Crystal & System & Method & Remark & Total electron-impact ionization cross section Q$_{ion}$(70 eV) [Å²] & Total electron-impact ionization cross section Q$_{ion}$(100 eV) [Å²] & Total electron-impact ionization cross section Q$_{ion}$(200 eV) [Å²] & Total electron-impact ionization cross section Q$_{ion}$(500 eV) [Å²] & Total electron-impact ionization cross section Q$_{ion}$(1000 eV) [Å²] \\
\hline
gaseous GaMe3(PMe3) & name: trimethyl(trimethylphosphine)gallium & binary-encounter-Bethe (BEB) theory on Hartree-Fock orbitals with an ωB97M-V threshold & not checked against measurements & 24.6 & 23.8 & 18.7 & 11.0 & 6.73 \\
gaseous PdI2 & name: palladium diiodide & binary-encounter-Bethe (BEB) theory on Hartree-Fock orbitals with an ωB97M-V threshold & not checked against measurements; Hartree-Fock's electronic state may differ from DFT's & 15.1 & 14.2 & 10.9 & 6.31 & 3.80 \\